We ran EV93 on Al substituting for S in Y2CuS2Te2O14 in P-1 (1 in 6) and found that its total spin moment m$_{s}$ of the cell is 0.006 Bohr magnetons and its maximum atom-resolved spin moment is 0.000 Bohr magnetons.
We ran TASK on a Sn dopant on a Bi site (SnBi) in bismuth tantalate in Pnc2 (substitution level 1/4) and found that its total spin moment m$_{s}$ of the cell is 1.001 Bohr magnetons and its maximum atom-resolved spin moment is 0.423 Bohr magnetons.
When Sb substituting for Cd (site 1 of 2) in MgCd3Se2Te2 in Cmm2 (1 in 12) is calculated with r²SCAN, the total spin moment m$_{s}$ of the cell is 1 Bohr magnetons and the maximum atom-resolved spin moment is 0.336 Bohr magnetons.
We ran PBEsol on a Bi dopant on a Zn site (BiZn) in silver tetraiodozincate in Pmn2$_{1}$ (substitution level 1/4) and found that its total spin moment m$_{s}$ of the cell is 1 Bohr magnetons and its maximum atom-resolved spin moment is 0.352 Bohr magnetons.
We ran LDA on the neutral Cs vacancy (VCs) in Cs$_{2}$BaI$_{4}$ in C2/m (28 atoms per supercell) (remark: doubtful) and found that its total spin moment m$_{s}$ of the cell is 0.498 Bohr magnetons and its maximum atom-resolved spin moment is 0.064 Bohr magnetons.
We ran vdW-DF-C09 on a Se dopant on a Te site (SeTe) in manganese telluride in I$\bar{4}$m2 (substitution level 1/16) and found that its total spin moment m$_{s}$ of the cell is 0.000 Bohr magnetons and its maximum atom-resolved spin moment is 4.139 Bohr magnetons.
When Ta substituting for Sn in SrSnF6 in P312 (1 in 6) is calculated with PBEsol (remark: doubtful), the total spin moment m$_{s}$ of the cell is 0.330 Bohr magnetons and the maximum atom-resolved spin moment is 0.169 Bohr magnetons.
When a Ga dopant on a Ni site (GaNi) in Rb$_{2}$CaNiF$_{6}$ in Fm$\bar{3}$m (substitution level 1/4) is calculated with LDA+U, the total spin moment m$_{s}$ of the cell is 5 Bohr magnetons and the maximum atom-resolved spin moment is 1.575 Bohr magnetons.
When a P dopant on an O site (PO) in α-lithium oxide (substitution level 1/16) is calculated with r²SCAN, the total spin moment m$_{s}$ of the cell is 1 Bohr magnetons and the maximum atom-resolved spin moment is 0.400 Bohr magnetons.
When the neutral Cl vacancy (VCl) in a sheet of TeAsCl (36 atoms per supercell) is calculated with SCAN+rVV10, the total spin moment m$_{s}$ of the cell is 1 Bohr magnetons and the maximum atom-resolved spin moment is 0.091 Bohr magnetons.
We ran PBEsol on a neutral Nb antisite on the Ca site (NbCa) in Ca$_{2}$CrNbO$_{6}$ in P2$_{1}$/c (40 atoms per supercell) (remark: not the ground state) and found that its total spin moment m$_{s}$ of the cell is 11 Bohr magnetons and its maximum atom-resolved spin moment is 2.338 Bohr magnetons.
We ran WC on an In dopant on a Sn site (InSn) in CaSnF$_{6}$ in Fm$\bar{3}$m (substitution level 1/4) and found that its total spin moment m$_{s}$ of the cell is 1 Bohr magnetons and its maximum atom-resolved spin moment is 0.120 Bohr magnetons.
We ran PBEsol on the neutral Cs vacancy (VCs) (site 1 of 3) in ordered Cs$_{1.5}$Rb$_{0.5}$Te in P$\bar{4}$m2 (24 atoms per supercell) (remark: doubtful: the moment doesn't fit the electron count, so bands are partly filled on this k-mesh) and found that its total spin moment m$_{s}$ of the cell is 0.799 Bohr magnetons and its maximum atom-resolved spin moment is 0.101 Bohr magnetons.
We ran r²SCAN on a Cd dopant on an Au site (CdAu) in Na$_{3}$AuO$_{2}$ in P4$_{2}$/mnm (substitution level 1/8) and found that its total spin moment m$_{s}$ of the cell is 1 Bohr magnetons and its maximum atom-resolved spin moment is 0.142 Bohr magnetons.
When an Ag dopant on a Hg site (AgHg) (next to 1 Cl and 1 P) in Hg$_{2}$PCl$_{2}$ in C2/m (substitution level 1/12) is calculated with PBEsol, the total spin moment m$_{s}$ of the cell is 0.999 Bohr magnetons and the maximum atom-resolved spin moment is 0.258 Bohr magnetons.
When a F dopant on an O site (FO) (site 2 of 3) in AgInSe$_{2}$O$_{8}$ in C2/m (substitution level 1/32) is calculated with LDA, the total spin moment m$_{s}$ of the cell is 1 Bohr magnetons and the maximum atom-resolved spin moment is 0.416 Bohr magnetons.
When a F dopant on an O site (FO) (site 7 of 7) in calcium manganese pyrophosphate in P$\bar{1}$ (substitution level 1/28) is calculated with LDA, the total spin moment m$_{s}$ of the cell is 19 Bohr magnetons and the maximum atom-resolved spin moment is 4.798 Bohr magnetons.
When Sb substituting for Fe in rhombohedral BiFeO3 in R3c (1 in 8) is calculated with PBEsol (remark: doubtful: the moment doesn't fit the electron count, so bands are partly filled on this k-mesh), the total spin moment m$_{s}$ of the cell is 4.1 Bohr magnetons and the maximum atom-resolved spin moment is 3.490 Bohr magnetons.
We ran r²SCAN on a Ti dopant on a Bi site (TiBi) in Bi$_{2}$MoO$_{6}$ in P4$_{2}$/mnm (substitution level 1/8) (remark: doubtful: the moment doesn't fit the electron count, so bands are partly filled on this k-mesh) and found that its total spin moment m$_{s}$ of the cell is 0.833 Bohr magnetons and its maximum atom-resolved spin moment is 0.223 Bohr magnetons.
We ran PBEsol on the neutral Mn vacancy (VMn) in Rb$_{2}$NaMnH$_{6}$ in P$\bar{3}$m1 (60 atoms per supercell) and found that its total spin moment m$_{s}$ of the cell is 13 Bohr magnetons.
We ran rSCAN on a Cd dopant on a Si site (CdSi) (site 2 of 2) in silica in Ibam (doped with 16.7% cadmium) and found that its total spin moment m$_{s}$ of the cell is 2 Bohr magnetons and its maximum atom-resolved spin moment is 0.565 Bohr magnetons.
We ran mTASK on a neutral Bi-on-Tl antisite (site 1 of 2) in ScTl2BiSe4 in P2/m (32-atom cell) and found that its total spin moment m$_{s}$ of the cell is 0.000 Bohr magnetons and its maximum atom-resolved spin moment is 0.002 Bohr magnetons.
When an In dopant on a Cd site (InCd) (site 1 of 2) in Mg$_{2}$BeCdS$_{4}$ in R3m (substitution level 1/6) is calculated with r²SCAN, the total spin moment m$_{s}$ of the cell is 1 Bohr magnetons and the maximum atom-resolved spin moment is 0.230 Bohr magnetons.
We ran GAM on the neutral Ga vacancy (VGa) (site 1 of 2) in ordered Ga$_{0.4}$Al$_{0.6}$P$_{0.4}$Sb$_{0.6}$ in R3m (40 atoms per supercell) (remark: doubtful: the moment doesn't fit the electron count, so bands are partly filled on this k-mesh) and found that its total spin moment m$_{s}$ of the cell is 0.776 Bohr magnetons and its maximum atom-resolved spin moment is 0.200 Bohr magnetons.
We ran r2SCAN+D4 on a neutral Te-on-Ga antisite (site 6 of 8) in Ga8TeSe5S2 in P1 (32-atom cell) and found that its total spin moment m$_{s}$ of the cell is 1 Bohr magnetons and its maximum atom-resolved spin moment is 0.300 Bohr magnetons.
We ran PBEsol on a neutral Br-on-Hg antisite in Ag2HgBr4 in I-42m (35-atom cell) and found that its total spin moment m$_{s}$ of the cell is 0.928 Bohr magnetons and its maximum atom-resolved spin moment is 0.078 Bohr magnetons.
We ran r²SCAN on a B dopant on a C site (BC) (site 1 of 2) in Na$_{2}$Ca$_{2}$C$_{3}$O$_{9}$ in Amm2 (substitution level 1/6) and found that its total spin moment m$_{s}$ of the cell is 1 Bohr magnetons and its maximum atom-resolved spin moment is 0.317 Bohr magnetons.
We ran LDA on the neutral H interstitial (H$_{\mathrm{i}}$) in carbon in P6/mmm (72 atoms per supercell) and found that its total spin moment m$_{s}$ of the cell is 1 Bohr magnetons and its maximum atom-resolved spin moment is 0.227 Bohr magnetons.
We ran r²SCAN on the neutral Al vacancy (VAl) (next to 1 As and 3 Sb) in ordered AlP$_{0.5}$As$_{0.25}$Sb$_{0.25}$ in P3m1 (72 atoms per supercell) (remark: doubtful) and found that its total spin moment m$_{s}$ of the cell is 0.500 Bohr magnetons and its maximum atom-resolved spin moment is 0.040 Bohr magnetons.
We ran HSE06 on a Cu dopant on a Zn site (CuZn) in ordered Cd$_{0.75}$Zn$_{0.25}$S$_{0.75}$Se$_{0.25}$ in Cm (substitution level 1/4) (remark: doubtful) and found that its total spin moment m$_{s}$ of the cell is 0.000 Bohr magnetons and its maximum atom-resolved spin moment is 0.000 Bohr magnetons.
We ran mBEEF on a neutral Cd vacancy (site 1 of 2) in CdZn2O3 in Pm (24-atom cell) and found that its total spin moment m$_{s}$ of the cell is 2 Bohr magnetons and its maximum atom-resolved spin moment is 0.447 Bohr magnetons.
We ran r²SCAN on a Bi dopant on a Mn site (BiMn) in Cs$_{2}$MnBr$_{6}$ in Fm$\bar{3}$m (substitution level 1/4) and found that its total spin moment m$_{s}$ of the cell is 10 Bohr magnetons and its maximum atom-resolved spin moment is 3.274 Bohr magnetons.